Computed values

r²SCAN run on diamond-cubic Ge (space group Fd3̄m, no. 227), Bi_Ge-Si_Ge complex, using measured cell parameters, net charge +1 (remark: such values missed their lab check; one k-point can split like atoms by about 0.3 eV) finished: initial-state Ge 2p binding-energy shift from the perfect crystal (mean over 3 atoms 3.0 Å from the defect's centre) = 0.18 eV, initial-state Ge 2p binding-energy shift from the perfect crystal (mean over 3 atoms 3.4 Å from the defect's centre) = 0.41 eV, initial-state Ge 2p binding-energy shift from the perfect crystal (mean over 6 atoms 4.1 Å from the defect's centre) = 0.23 eV, initial-state Ge 2p binding-energy shift from the perfect crystal (mean over 3 atoms 5.0 Å from the defect's centre) = 0.15 eV